compound; case; theory; remark; result
bare Ru(0001) slab; "N atom (in C6H18N3Sn; bonded to 2 C and Sn) of reacted Sn(NMe2)4 (split into C6H18N3Sn (on Ru) and C2H6N (on Ru)), coverage 0.99 × 10¹⁴ cm⁻²"; PBEsol ΔSCF on r2SCAN+rVV10 geometries; "its lab check passed, but had no case like this; other products may be lower; the hole is probably overscreened in this small cell; a charge-transfer final state, so the main line may lie higher"; N 1s XPS peak position on a Fermi-referenced binding-energy scale calibrated with one measured line 398.14 eV
amorphous SiO2; one CO molecule, at one cell's bottleneck, in a ring of 8 Si and 8 O atoms, centred 2.08 Å from the nearest atom of the undisturbed glass, closest contact O to O 2.57 Å; r2SCAN+rVV10; "not checked against measurements; a learned potential made the glass"; "permeation barrier (highest point on the lowest-barrier path through the glass, relative to the free gas) 0.83 eV; energy barrier for diffusion along the easiest path through the glass (highest point minus lowest-energy site) 1.20 eV; zero-point energy correction to the permeation barrier 0.05 eV"
SnCl4 + SiHCl3 → Sn(SiCl3)Cl3 + HCl (silylation, gas phase); -; PBE0-D3(BJ)//ωB97X-D3(BJ); not checked against measurements; ΔHr(T = 298 K) 39.6 kJ mol⁻¹
amorphous InGaZnO_x (In/Ga/Zn molar ratio 4/2/3); "In atom (bonded to 5 O and 1 H; to 5 O without the defect; 2.12 Å from the defect) at interstitial H (charge -1; as H on metal; nearest metals In at 1.9 Å, In at 2.1 Å, In at 3.0 Å, Zn at 3.3 Å and Ga at 3.6 Å)"; LAK on r2SCAN geometries; "such values missed their lab check, which had only other elements; a learned potential made the glass; usually not the lowest form at this charge"; nuclear quadrupole interaction constant C_Q(¹¹⁵In) -260 MHz